Simulation summary

DFT (PBEsol) predicts that the (100) surface of Ti4MnBi2 [I4/mcm] (10.4 Å film) has an average distance from each atom to its closest neighbor of 2.556 Å, a height difference between the highest and lowest nuclei in the film of 8.812 Å and a shortest interatomic distance of 2.361 Å.

DFT (PBEsol) predicts that CrPd8(1 0 0) [I4/mmm] (thickness t = 8.2 Å) (remark: not the ground state) has an average distance from each atom to its closest neighbor of 2.663 Å, a height difference between the highest and lowest nuclei in the film of 6.714 Å and a shortest interatomic distance of 2.639 Å.

DFT (r2SCAN) predicts that neutral Va_{Nb} (site 1 of 2) in HfNb2VN4 [P3m1] (32-atom supercell, referenced to the pure elements) has an E_form of 3.16 eV.

DFT (r2SCAN) predicts that Bi_{Zn} (site 3 of 4) in BeZn4Te5 [R3m] (1 of 16 replaced) (remark: doubtful: the moment doesn't fit the electron count, so bands are partly filled on this k-mesh) has a calculated widest DOS gap near the Fermi level EF of 0.416 eV and a calculated E_gap (HOMO-LUMO) of 0.000 eV.

DFT (LDA) gives Sc4P2SbAsO16 [Immm] (remark: doubtful: it includes the strain energy of another functional's geometry) an E_f of -2.76 eV atom⁻¹.

hybrid DFT (HSE06) gives La3Rh2NiSn3(10-10) [P-62m] (thickness t = 6.5 Å) a calculated band gap of 0.00 eV.

BEEF-vdW predicts that La3PAs2(0 0 1) [Immm] (thickness t = 6.4 Å) has a γ_surf of 1.19 J/m2.

rev-vdW-DF2 gives WMo2SSe5 [Cm] a reciprocal of the direction-averaged inverse hole effective mass of 0.910 m₀.

rev-vdW-DF2 gives neutral Vac_{Te} (site 2 of 7) in Cd3Zn4Te7 [P1] (42-atom supercell, referenced to the pure elements) (remark: doubtful: it includes the strain energy of another functional's geometry) an E_form of 2.32 eV.

hybrid DFT (HSE06) gives Pb10Mg2Te5Se6S [I4mm] (remark: doubtful: the cell and its end members may not have kept one structure) a ΔH_mix relative to Pb5MgSe3S3 (P4/mmm) and Pb5MgTe3Se3 (P4/mmm) of 4.248 meV/atom.

DFT (PBEsol) gives a neutral S vacancy (site 2 of 3) in BeLa3CrS7 [P63] (24-atom cell, from the pure elements) (remark: not the ground state) an E_form of 3.12 eV.

r2SCAN+rVV10 gives CaRh2Al2(1 0 0) [P4/mbm] (thickness t = 11.1 Å) an electron work function of 4.49 eV.

DFT (PBEsol) gives Mn2Rh6B [Fm-3m] a lowest zone-center optical phonon frequency (negative if imaginary) of 99.08 1/cm.

vdW-DF3-opt1 predicts that a two-dimensional crystal of Sb6S3Se2Te4 [Cm] (layer count 1) has a calculated minimum direct energy gap of 0.806 eV.

DFT (r2SCAN) predicts that the (100) surface of ZnAl [P4/nmm] (4.2 Å film) has a γ_surf of 1.06 J/m2.

r2SCAN+rVV10 predicts that O_{F} in NiRhF6 [R-3] (4.17% O doping) has a total magnetization of the cell of 13 μB and a maximum local spin moment of 1.824 μB.

DFT (r2SCAN) predicts that BeZn3Se4 [I-42m] has a lattice parameter a of 5.549 Å and a c-axis length of 11.05 Å.

PET-MAD-S 1.6 (machine-learned potential) gives Ca5Ga [P4/mmm] a V/N of 36.5 Å3/atom.

DFT (r2SCAN) gives NbW3Mo8(0 1 0) [Cmmm] (thickness t = 9.4 Å) an average distance from each atom to its closest neighbor of 2.594 Å, a height difference between the highest and lowest nuclei in the film of 7.804 Å and a shortest interatomic distance of 2.437 Å.

DFT (PBEsol) gives Te_{Ga} in hexagonal YGaO3 [P63cm] (1 of 6 replaced) a lattice parameter a of 6.103 Å, a c-axis length of 11.72 Å, an average distance from the dopant site to its 5 nearest neighbors of 2.242 Å and a change in average atomic volume of 3.675 %.

DFT (PBEsol) predicts that the (101) surface of Zr2Ge [I4/mcm] (10.4 Å film) has an electron work function of 3.49 eV.

rev-vdW-DF2 predicts that the (101) surface of Hf3Ru2Ir [P4/mmm] (9.2 Å film) has a DOS within ~0.2 eV of EF of 0.635 states/eV per atom.

hybrid DFT (HSE06) predicts that Y4AuAl3(1 1 0) [P4/mmm] (thickness t = 10.1 Å) has an electron work function of 3.43 eV.

AM05 predicts that LaZnGa3 [P-1] has a DOS within ~0.4 eV of EF of 0.317 states/eV per atom.

DFT (r2SCAN) predicts that Ga_{Al} (site 1 of 2) in HfZrPd2Cu2Al2 [P-4m2] (1 of 8 replaced) has a lattice parameter a of 4.453 Å, a c-axis length of 6.315 Å, an average distance from the dopant site to its 8 nearest neighbors of 2.747 Å and a change in average atomic volume of -0.085 %.

mBEEF gives a slab model of the (100) surface of Mg2Zn2Al (about 13 Å thick, orientation given in the ordered crystal's axes, with indium in place of the outermost magnesium) an electron work function of 4.38 eV.

mBEEF predicts that BaMgAuZn(11-20) [R3m] (thickness t = 9.4 Å) has an electron work function of 3.18 eV.

DFT (PBEsol) gives Zn_{Au} (next to 9 Au and 1 In) in Au5In [P4/mmm] (1 of 20 replaced) a DOS within ~0.4 eV of EF of 0.332 states/eV per atom.

DFT (LDA) predicts that Mg8Rh2Au(0 0 1) [C2/m] (thickness t = 12.4 Å) (remark: doubtful) has a DOS within ~0.2 eV of EF of 0.350 states/eV per atom.

DFT (LDA) predicts that Mo_{Cd} in chalcopyrite CdSnAs2 (1 of 8 replaced) (remark: doubtful: it includes the strain energy of another functional's geometry) has a ΔE_sub of 2.19 eV.

HSE12s gives the (001) surface of Pt6Ni5P [Immm] (5.7 Å film) (remark: doubtful: it includes the strain energy of another functional's geometry) a γ_surf of 1.69 J/m2.

DD-PBE0 gives Se_{Br} (site 2 of 5) in CsHf2Br9 [P2/c] (1 of 36 replaced) a calculated E_gap (HOMO-LUMO) of 3.227 eV, a total magnetization of the cell of 1 μB and a maximum local spin moment of 0.536 μB.